formula & space group & theory & result \\
\hline
BS$_4$ & I4$_1$/amd & r²SCAN+rVV10 & density 2.15 g cm⁻³; energy of cohesion 3.82 eV/atom; density of states at the Fermi energy 0.469 per eV per atom \\
Pd$_4$H$_3$ & R$\bar{3}$m & r2SCAN meta-GGA & density 10.48 g cm⁻³; density of states at the Fermi energy 0.241 per eV per atom \\